With DFT-HSE06, we obtain for TaPtSi (Pnma) a computed band gap of 0.0 eV.
Calculations on the (100) surface of InGaAl3P5 (Imm2) (7.8 Å film) with r2SCAN+SOC (remark: doubtful: it includes the strain energy of another functional's geometry) yield a surface energy of 0.9 J/m².
Calculations on Sn3Ge3Se2S2Te2 (Cm) with AM05 (remark: doubtful: it includes the strain energy of another functional's geometry) yield a formation energy of -0.3 eV per atom.
With DFT-r2SCAN, we obtain for ordered Cs0.5Li0.5I (Immm) a computed widest gap near the Fermi level of 4.377 eV and a computed gap between filled and empty levels of 4.377 eV.
With DFT-HSE06, we obtain for a neutral missing Ba atom (site 1 of 2) in Ba3TaSn2O9 (P4/mmm) (supercell of 30 atoms) a density of states within about 0.4 eV of the Fermi level of 0.000 states/eV per atom.
Calculations on YNi2CuGa4 (R-3m) with DFT-r2SCAN yield a volume of 15 Å³ per atom.
Calculations on Ta substituting for Nb in NbMo7 (R-3m) (1 in 4) with DFT-PBEsol yield a density of states within about 0.4 eV of the Fermi level of 0.550 states/eV per atom.
With HISS, we obtain for Sb substituting for Hg in Mg2HgS3 (Fdd2) (1 in 4) a computed widest gap near the Fermi level of 1.595 eV, a computed gap between filled and empty levels of 1.595 eV, a net spin moment of the cell of 1 μB and a largest spin moment on one atom of 0.320 μB.